Q: What does SevenNet-l3i5 (machine-learned potential) give for tetragonal Pd2Pt2Co (space group I4/mmm, tetragonal)?
A: The bulk modulus is 211 GPa.

Q: What does DFT (r2SCAN) give for CrMn2AuN (space group P4/mmm) (remark: doubtful)?
A: The bulk modulus is 144 GPa.

Q: What does DFT (r2SCAN) give for trigonal CrNaS2 (space group P-3m1, trigonal) (using the NaRhS2 cell parameters)?
A: The bulk modulus is 70 GPa.

Task: estimate the PET-OMat-S (machine-learned potential) result for monoclinic HfWSiGe3 (space group C2, monoclinic).
Answer: bulk modulus 147 GPa

Task: estimate the PET-OMat-S (machine-learned potential) result for cubic CoSr2PO6 (space group Fm-3m, cubic).
Answer: bulk modulus 131 GPa

Task: estimate the N12 result for tetragonal PbNbTiHf (space group P4mm, tetragonal).
Answer: bulk modulus 120 GPa

Task: estimate the DFT (PBEsol) result for Ca2MgAg4Al3 (space group P-4m2).
Answer: bulk modulus 64 GPa

Q: What does MACE-MPA-0 (machine-learned potential) give for trigonal ordered MnSe0.5Te0.5 (space group P3m1, trigonal) (remark: not the ground state)?
A: The bulk modulus is 39 GPa.

Q: What does DFT (r2SCAN) give for tetragonal AgCsBr2 (space group P4/nmm, tetragonal)?
A: The bulk modulus is 18 GPa.

Q: What does DFT (r2SCAN) give for rhombohedral NiCaF6 (space group R-3, rhombohedral)?
A: The bulk modulus is 32 GPa.

Q: What does DFT (r2SCAN) give for monoclinic CdCs2I4 (space group P21/m, monoclinic)?
A: The bulk modulus is 8 GPa.

Task: estimate the PET-MAD-S 1.6+D3(BJ) (machine-learned potential) result for triclinic C12H4F4Cl2O2 (space group P-1, triclinic).
Answer: bulk modulus 10 GPa